the third intermediate in the aqueous oxidation of the Ge-Si bond of Ge(SiH3)2(OH)-SiH3 (a cluster model of SiGe) by H2O2, 3 further explicit waters, etchant at 1 mol/L, multistep oxidation; at this point: with the bond broken and nothing in its place
functional: ωB97M-V/SMD//B3LYP-D4
intrinsic atomic orbital (IAO) charge on the Ge center: -0.09 e
leaving-silicon IAO charge: 1.01 e

third transition state in the aqueous cleavage of the Ge-Ge bond of Ge(GeH3)(OH)F-GeH3 (a cluster model of germanium) by F⁻, 3 further explicit waters, etchant at 1 mol/L, associative path; at this point: H transfer
functional: ωB97M-V/SMD//B3LYP-D4
intrinsic atomic orbital (IAO) charge on the Ge center: 1.42 e
leaving-germanium IAO charge: -0.12 e